Calculated properties

[rev-vdW-DF2] Ti2Pd3 (Cmcm), (001) surface, 9.3 Å film: electronic DOS in a window of about ±0.2 eV centered on the Fermi energy = 0.958 states/eV per atom
[AM05] monoclinic tungsten diphosphide (100), t_film = 11.1 Å: electronic DOS in a window of about ±0.2 eV centered on the Fermi energy = 0.419 states/eV per atom
[LDA] simple cubic germanium (001) (Pm-3m, cubic), t_film = 8.1 Å: electronic DOS in a window of about ±0.2 eV centered on the Fermi energy = 0.564 states/eV per atom
[PBEsol] TaRu2Al (P4/mmm), (110) surface, 8.7 Å film: electronic DOS in a window of about ±0.2 eV centered on the Fermi energy = 0.589 states/eV per atom